Calculated properties

| crystal | case | theory | remark | mean bond length in cation layer 1 (counted from the polarization's positive face) [Å] | mean bond length in cation layer 2 (counted from the polarization's positive face) [Å] | mean bond length in cation layer 3 (counted from the polarization's positive face) [Å] | mean bond length in cation layer 4 (counted from the polarization's positive face) [Å] | mean bond length in cation layer 5 (counted from the polarization's positive face) [Å] | mean bond length in cation layer 6 (counted from the polarization's positive face) [Å] |
|---|---|---|---|---|---|---|---|---|---|
| free-standing Hf0.5Zr0.5O2 slab (parent phase: polar orthorhombic Pca21, orientation: (100), cation layers: 6) | polar c axis, alternating Hf and Zr planes, under +3% biaxial strain, clean surfaces | r²SCAN+rVV10 | not checked against measurements; it may have no barrier to the lower form; only metastable | 2.064 | 2.159 | 2.164 | 2.157 | 2.116 | 2.049 |